Formula & Case & Functional & Remark & Result \\
\hline
non-crystalline In-Ga oxide of metal composition In:Ga = 1:2 & O atom (bonded to 1 In and 2 Ga; to 3 Ga without the defect; 3.64 Å from the defect) at interstitial H (charge -1; as a hydroxyl; nearest metals Ga at 2.4 Å, In at 2.6 Å, Ga at 2.7 Å, Ga at 2.8 Å and Ga at 3.1 Å) & LAK on r2SCAN geometries & such values missed their lab check; a learned potential made the glass; metals trap two of the electrons, and in HSE06 such forms are almost never as stable as charge +1; includes a lasting rearrangement of the glass & quadrupole coupling C_Q of ¹⁷O -4.37 MHz \\
a-In–Ga–Zn–O with cation ratio In:Ga:Zn = 3:2:1 & O atom (bonded to 2 In and 1 Ga; 2.67 Å from the defect) at an O vacancy (charge +2; the missing O was bonded to 2 In and 1 Ga; nearest metals Ga at 2.3 Å, In at 2.5 Å, In at 2.6 Å, Zn at 2.9 Å and In at 3.1 Å) & HSE06 on r2SCAN geometries & such values missed their lab check; a learned potential made the glass & quadrupole coupling C_Q of ¹⁷O 5.48 MHz \\
a-In–Ga–Zn–O with cation ratio In:Ga:Zn = 1:3:2 & O atom (bonded to 1 In, 1 Ga and 2 Zn; 2.90 Å from the defect) at an O vacancy (charge +2; the missing O was bonded to 1 In, 2 Ga and 1 Zn; nearest metals In at 2.1 Å, Zn at 2.3 Å, Ga at 2.4 Å, Ga at 2.4 Å and In at 2.8 Å) & LAK on r2SCAN geometries & such values missed their lab check; a learned potential made the glass & quadrupole coupling C_Q of ¹⁷O -2.01 MHz \\
non-crystalline In-Zn oxide of metal composition In:Zn = 1:3 & O atom (bonded to 1 In and 3 Zn; 3.57 Å from the defect) at interstitial H (charge +1; as a hydroxyl; nearest metals Zn at 2.4 Å, Zn at 2.4 Å, Zn at 2.5 Å, Zn at 2.5 Å and In at 3.0 Å) & LAK on r2SCAN geometries & such values missed their lab check; a learned potential made the glass; includes a lasting rearrangement of the glass & quadrupole coupling C_Q of ¹⁷O -3.37 MHz \\
non-crystalline In-Zn oxide of metal composition In:Zn = 2:1 & O atom (bonded to 3 In and 1 Zn; 3.04 Å from the defect) at an O vacancy holding one H (charge +1; as H on metal; the missing O was bonded to 3 In and 1 Zn; nearest metals In at 2.3 Å, In at 2.4 Å, In at 2.4 Å, Zn at 2.7 Å and In at 2.9 Å) & LAK on r2SCAN geometries & such values missed their lab check; a learned potential made the glass; the structure isn't a minimum in HSE06; includes a lasting rearrangement of the glass & quadrupole coupling C_Q of ¹⁷O -1.08 MHz \\
non-crystalline In-Zn oxide of metal composition In:Zn = 5:1 & O atom (bonded to 3 In at 2.02 to 2.04 Å), no defects, quench #7 & r2SCAN with semicore states & such values missed their lab check; a learned potential made the glass & quadrupole coupling C_Q of ¹⁷O 5.73 MHz \\
a-In–Ga–Zn–O with cation ratio In:Ga:Zn = 4:1:1 & O atom (bonded to 2 In and 1 Zn; 3.80 Å from the defect) at an O vacancy holding two H (charge +2; as one H on metal and a hydroxyl; the missing O was bonded to 4 In; nearest metals In at 2.1 Å, In at 2.3 Å, In at 2.5 Å, In at 2.6 Å and Ga at 3.3 Å) & LAK on r2SCAN geometries & such values missed their lab check; a learned potential made the glass & quadrupole coupling C_Q of ¹⁷O 3.62 MHz \\
non-crystalline Ga-Zn oxide of metal composition Ga:Zn = 2:1 & O atom (bonded to 3 Ga; 2.54 Å from the defect) at an O vacancy holding two H (charge 0; as two H on metals; the missing O was bonded to 2 Ga and 2 Zn; nearest metals Zn at 1.7 Å, Ga at 2.0 Å, Ga at 2.2 Å, Zn at 2.4 Å and Zn at 3.5 Å) & HSE06 on r2SCAN geometries & such values missed their lab check; a learned potential made the glass & quadrupole coupling C_Q of ¹⁷O 5.91 MHz \\
non-crystalline In-Ga oxide of metal composition In:Ga = 3:1 & O atom (bonded to 3 In and 1 Ga; 2.71 Å from the defect) at an O vacancy holding two H (charge 0; as two H on metals; the missing O was bonded to 3 In and 1 Ga; nearest metals In at 2.1 Å, Ga at 2.2 Å, In at 2.3 Å, In at 2.4 Å and In at 3.3 Å) & LAK on r2SCAN geometries & such values missed their lab check; a learned potential made the glass & quadrupole coupling C_Q of ¹⁷O 1.70 MHz \\
a-In–Ga–Zn–O with cation ratio In:Ga:Zn = 3:1:1 & O atom (bonded to 1 In and 2 Ga; 3.98 Å from the defect) at interstitial H (charge -1; as H on metal; nearest metals In at 1.7 Å, Ga at 2.4 Å, Ga at 2.9 Å, In at 2.9 Å and In at 3.2 Å) & LAK on r2SCAN geometries & such values missed their lab check; a learned potential made the glass; usually not the lowest form at this charge & quadrupole coupling C_Q of ¹⁷O 4.83 MHz \\
non-crystalline In-Zn oxide of metal composition In:Zn = 1:2 & O atom (bonded to 5 Zn; 2.78 Å from the defect) at an O vacancy (charge 0; the missing O was bonded to 4 Zn; nearest metals Zn at 1.4 Å, Zn at 1.6 Å, Zn at 1.7 Å, Zn at 2.3 Å and Zn at 3.1 Å) & LAK on r2SCAN geometries & such values missed their lab check; a learned potential made the glass & quadrupole coupling C_Q of ¹⁷O -1.48 MHz \\
non-crystalline In-Ga oxide of metal composition In:Ga = 2:1 & O atom (bonded to 3 In at 2.06 to 2.13 Å), no defects, quench #4 & r2SCAN with semicore states & such values missed their lab check; a learned potential made the glass & quadrupole coupling C_Q of ¹⁷O 5.41 MHz \\
non-crystalline In-Ga oxide of metal composition In:Ga = 1:5 & O atom (bonded to 3 Ga; 3.46 Å from the defect) at an O vacancy (charge +2; the missing O was bonded to 3 Ga; nearest metals Ga at 1.7 Å, Ga at 2.1 Å, Ga at 2.2 Å, Ga at 2.5 Å and Ga at 3.3 Å) & LAK on r2SCAN geometries & such values missed their lab check; a learned potential made the glass & quadrupole coupling C_Q of ¹⁷O 5.89 MHz \\
amorphous InGaZnO4 of low density (4.75 g/cm³) & O atom (bonded to 2 In and 1 Ga; 3.16 Å from the defect) at interstitial H (charge -1; as a hydroxyl; nearest metals Zn at 2.6 Å, Zn at 2.7 Å, In at 3.0 Å, Ga at 3.5 Å and In at 3.8 Å) & r²SCAN & such values missed their lab check; a learned potential made the glass; the structure isn't a minimum in HSE06; metals trap two of the electrons, and in HSE06 such forms are almost never as stable as charge +1; includes a lasting rearrangement of the glass & quadrupole coupling C_Q of ¹⁷O 4.86 MHz; field-gradient asymmetry η 0.27 \\
non-crystalline Ga-Zn oxide of metal composition Ga:Zn = 1:1 & O atom (bonded to 2 Ga and 2 Zn; 3.00 Å from the defect) at an O vacancy with one H 2.2 Å away (charge -1; as H on metal; the missing O was bonded to 1 Ga and 3 Zn; the metals nearest to the vacant site are Ga at 1.5 Å, Zn at 1.7 Å, Zn at 1.8 Å, Zn at 2.0 Å and Ga at 3.3 Å) & HSE06 on r2SCAN geometries & such values missed their lab check; a learned potential made the glass; metals trap two of the electrons & quadrupole coupling C_Q of ¹⁷O -2.94 MHz \\
non-crystalline Ga-Zn oxide of metal composition Ga:Zn = 5:1 & O atom (bonded to 3 Ga; 2.62 Å from the defect) at interstitial H (charge +1; as a hydroxyl; nearest metals Ga at 2.4 Å, Ga at 2.4 Å, Ga at 2.6 Å, Zn at 2.7 Å and Zn at 3.1 Å) & HSE06 on r2SCAN geometries & such values missed their lab check; a learned potential made the glass; the sign means little, as η is near 1 & quadrupole coupling C_Q of ¹⁷O 4.88 MHz \\
non-crystalline In-Zn oxide of metal composition In:Zn = 1:1 & O atom (bonded to 1 In and 3 Zn at 1.96 to 2.14 Å), no defects, quench #5 & r2SCAN with semicore states & such values missed their lab check; a learned potential made the glass & quadrupole coupling C_Q of ¹⁷O -1.83 MHz \\
amorphous In-Ga-Zn oxide (In:Ga:Zn = 5:1:6) & O atom (bonded to 2 In and 2 Zn; 2.94 Å from the defect) at an O vacancy with one H 2.5 Å away (charge -1; as H on metal; the missing O was bonded to 3 In; the metals nearest to the vacant site are In at 1.9 Å, In at 2.2 Å, In at 2.4 Å, In at 2.5 Å and Ga at 3.6 Å) & HSE06 on r2SCAN geometries & such values missed their lab check; a learned potential made the glass; it may ionize in a larger cell; metals trap two of the electrons, and in HSE06 such forms are almost never as stable as charge +1; includes a lasting rearrangement of the glass & quadrupole coupling C_Q of ¹⁷O -1.48 MHz \\
a-In–Ga–Zn–O with cation ratio In:Ga:Zn = 2:3:1 & O atom (bonded to 1 In and 2 Ga; 2.03 Å from the defect) at interstitial H (charge -1; as a hydroxyl; nearest metals In at 2.6 Å, Ga at 2.8 Å, In at 2.9 Å, Ga at 3.0 Å and In at 3.1 Å) & r²SCAN & such values missed their lab check; a learned potential made the glass; metals trap two of the electrons, and in HSE06 such forms are almost never as stable as charge +1; includes a lasting rearrangement of the glass & quadrupole coupling C_Q of ¹⁷O 4.50 MHz; field-gradient asymmetry η 0.45 \\
non-crystalline Ga-Zn oxide of metal composition Ga:Zn = 1:5 & O atom (bonded to 1 Ga and 3 Zn; 3.77 Å from the defect) at interstitial H (charge -1; as H on metal; nearest metals Zn at 1.5 Å, Zn at 2.0 Å, Zn at 2.7 Å, Zn at 2.8 Å and Zn at 3.0 Å) & LAK on r2SCAN geometries & such values missed their lab check; a learned potential made the glass; usually not the lowest form at this charge; the sign means little, as η is near 1 & quadrupole coupling C_Q of ¹⁷O 3.08 MHz \\
non-crystalline In-Ga oxide of metal composition In:Ga = 1:1 & O atom (bonded to 3 In and 1 Ga; 2.87 Å from the defect) at interstitial H (charge -1; as a hydroxyl; nearest metals In at 2.5 Å, In at 2.5 Å, In at 2.6 Å, In at 2.8 Å and Ga at 3.0 Å) & r²SCAN & such values missed their lab check; a learned potential made the glass; metals trap two of the electrons, and in HSE06 such forms are almost never as stable as charge +1; includes a lasting rearrangement of the glass & quadrupole coupling C_Q of ¹⁷O -2.65 MHz; field-gradient asymmetry η 0.73 \\
a-In–Ga–Zn–O with cation ratio In:Ga:Zn = 10:1:1 & O atom (bonded to 3 In and 1 Zn; to 2 In and 1 Zn without the defect; 3.81 Å from the defect) at an O vacancy holding one H (charge +1; as H on metal; the missing O was bonded to 4 In; nearest metals In at 2.0 Å, In at 2.5 Å, In at 2.6 Å, In at 3.4 Å and In at 4.2 Å) & LAK on r2SCAN geometries & such values missed their lab check; a learned potential made the glass & quadrupole coupling C_Q of ¹⁷O 2.50 MHz \\
amorphous In-Ga-Zn oxide (In:Ga:Zn = 1:3:6) & O atom (of a hydroxyl; neighbours Ga at 1.87 Å (which has 4 O), Zn at 2.00 Å (4 O); H at 1.001 Å; 1.0 Å from the defect) at interstitial H (charge -1; as a hydroxyl; nearest metals Ga at 2.5 Å, Zn at 2.5 Å, In at 3.0 Å, In at 3.0 Å and Ga at 3.0 Å) & r²SCAN & such values missed their lab check; a learned potential made the glass; it may ionize in a larger cell; metals trap two of the electrons, and in HSE06 such forms are almost never as stable as charge +1; the sign means little, as η is near 1 & quadrupole coupling C_Q of ¹⁷O -4.97 MHz; field-gradient asymmetry η 0.98 \\
non-crystalline In-Zn oxide of metal composition In:Zn = 1:5 & O atom (bonded to 1 In and 3 Zn; 1.71 Å from the defect) at interstitial H (charge +1; as a hydroxyl; nearest metals Zn at 2.4 Å, Zn at 2.4 Å, Zn at 2.5 Å, In at 2.7 Å and Zn at 2.7 Å) & r²SCAN & such values missed their lab check; a learned potential made the glass & quadrupole coupling C_Q of ¹⁷O -2.69 MHz; field-gradient asymmetry η 0.11 \\
a-In–Ga–Zn–O with cation ratio In:Ga:Zn = 1:1:2 & O atom (bonded to 2 In, 1 Ga and 1 Zn; 3.59 Å from the defect) at interstitial H (charge -1; as a hydroxyl; nearest metals Zn at 2.5 Å, Zn at 2.6 Å, Zn at 2.6 Å, Zn at 2.6 Å and In at 2.7 Å) & LAK on r2SCAN geometries & such values missed their lab check; a learned potential made the glass; it may ionize in a larger cell; metals trap two of the electrons, and in HSE06 such forms are almost never as stable as charge +1; includes a lasting rearrangement of the glass & quadrupole coupling C_Q of ¹⁷O 2.59 MHz \\
a-In–Ga–Zn–O with cation ratio In:Ga:Zn = 2:1:2 & O atom (bonded to 1 In, 1 Ga and 2 Zn; 3.66 Å from the defect) at an O vacancy with one H 2.2 Å away (charge -1; as H on metal; the missing O was bonded to 2 In and 1 Zn; the metals nearest to the vacant site are Zn at 1.7 Å, In at 2.0 Å, In at 2.4 Å, Zn at 2.9 Å and Ga at 3.5 Å) & LAK on r2SCAN geometries & such values missed their lab check; a learned potential made the glass; metals trap two of the electrons, and in HSE06 such forms are almost never as stable as charge +1 & quadrupole coupling C_Q of ¹⁷O -1.34 MHz \\
a-In–Ga–Zn–O with cation ratio In:Ga:Zn = 1:4:1 & O atom (bonded to 1 In and 2 Ga; 3.29 Å from the defect) at an O vacancy holding one H (charge -1; as H on metal; the missing O was bonded to 2 Ga and 1 Zn; nearest metals Ga at 1.5 Å, Ga at 1.5 Å, Zn at 2.1 Å, Zn at 3.5 Å and Zn at 3.6 Å) & r²SCAN & such values missed their lab check; a learned potential made the glass; metals trap two of the electrons, and in HSE06 such forms are almost never as stable as charge +1 & quadrupole coupling C_Q of ¹⁷O 5.64 MHz; field-gradient asymmetry η 0.48 \\
amorphous In-Ga-Zn oxide (In:Ga:Zn = 2:1:3) & O atom (bonded to 2 In and 1 Zn at 1.98 to 2.12 Å), defect-free, quenched sample 3 & LAK on r2SCAN geometries & such values missed their lab check; a learned potential made the glass & quadrupole coupling C_Q of ¹⁷O 4.63 MHz \\
amorphous In-Ga-Zn oxide (In:Ga:Zn = 3:1:2) & O atom (bonded to 1 In and 2 Ga; 3.04 Å from the defect) at two interstitial H from a split H2 (charge 0; as one H on metal and a hydroxyl; the metals nearest to either H are Zn at 1.6 Å, Zn at 1.9 Å, Ga at 2.3 Å, Zn at 2.5 Å and In at 2.7 Å) & r²SCAN & such values missed their lab check; a learned potential made the glass; includes a lasting rearrangement of the glass & quadrupole coupling C_Q of ¹⁷O 4.98 MHz; field-gradient asymmetry η 0.74 \\
a-In–Ga–Zn–O with cation ratio In:Ga:Zn = 1:2:1 & O atom (bonded to 2 In and 1 Ga; 3.21 Å from the defect) at an O vacancy with one H 3.9 Å away (charge -1; as H on metal; the missing O was bonded to 2 Ga and 1 Zn; the metals nearest to the vacant site are Ga at 1.3 Å, Ga at 2.1 Å, In at 2.1 Å, Ga at 3.3 Å and Ga at 3.4 Å) & LAK on r2SCAN geometries & such values missed their lab check; a learned potential made the glass; metals trap two of the electrons, and in HSE06 such forms are almost never as stable as charge +1 & quadrupole coupling C_Q of ¹⁷O 4.20 MHz \\
non-crystalline Ga-Zn oxide of metal composition Ga:Zn = 1:2 & O atom (bonded to 1 Ga and 2 Zn; to 2 Ga and 1 Zn without the defect; 1.80 Å from the defect) at an O vacancy with one H 3.8 Å away (charge -1; as H on metal; the missing O was bonded to 2 Ga and 1 Zn; the metals nearest to the vacant site are Zn at 1.7 Å, Ga at 1.8 Å, Zn at 2.1 Å, Zn at 2.4 Å and Zn at 2.8 Å) & r²SCAN & such values missed their lab check; a learned potential made the glass; metals trap two of the electrons, and in HSE06 such forms are almost never as stable as charge +1; the sign means little, as η is near 1 & quadrupole coupling C_Q of ¹⁷O 3.81 MHz; field-gradient asymmetry η 0.96 \\